Computed values

r2SCAN run on Ti₃C₂Sb (P6₃/mmc) finished: elastic modulus c11 = 300 GPa, elastic modulus c12 = 132 GPa, elastic modulus c13 = 90.6 GPa, elastic modulus c33 = 301 GPa, elastic modulus c44 = 105 GPa
r2SCAN run on SnPt₉Ti₂ (P4/mmm) finished: elastic modulus c11 = 337 GPa, elastic modulus c12 = 199 GPa, elastic modulus c13 = 193 GPa, elastic modulus c33 = 327 GPa, elastic modulus c44 = 98.1 GPa, elastic modulus c66 = 119 GPa
r2SCAN run on Ta₂TiSi (Cmcm) finished: elastic modulus c44 = 76.8 GPa, elastic modulus c55 = 90.7 GPa, elastic modulus c66 = 31.7 GPa
r2SCAN+rVV10 run on Ag(NH₃)CN (Pbcm) finished: elastic modulus c11 = 21.8 GPa, elastic modulus c12 = 13.9 GPa, elastic modulus c13 = 16.7 GPa, elastic modulus c22 = 62.9 GPa, elastic modulus c23 = 18.2 GPa, elastic modulus c33 = 33.1 GPa
r2SCAN run on PdSrS₂ (Cmcm) (remark: elastically unstable) finished: elastic modulus c11 = 96.6 GPa, elastic modulus c12 = 35.0 GPa, elastic modulus c13 = 14.8 GPa, elastic modulus c22 = 93.1 GPa, elastic modulus c23 = 30.5 GPa, elastic modulus c33 = 75.1 GPa
r2SCAN run on MnZrB₄ (Pbam) finished: elastic modulus c44 = 191 GPa, elastic modulus c55 = 198 GPa, elastic modulus c66 = 249 GPa
r2SCAN run on Sr2SiF8 (C2/m) (remark: elastically unstable) finished: elastic modulus c11 = 144 GPa, elastic modulus c12 = 14.3 GPa, elastic modulus c13 = 60.9 GPa, elastic modulus c22 = 114 GPa, elastic modulus c23 = 23.7 GPa, elastic modulus c33 = 140 GPa
r2SCAN run on Zn₃Y₂ (Cmcm) finished: elastic modulus c11 = 83.1 GPa, elastic modulus c12 = 46.7 GPa, elastic modulus c13 = 50.4 GPa, elastic modulus c22 = 128 GPa, elastic modulus c23 = 48.2 GPa, elastic modulus c33 = 131 GPa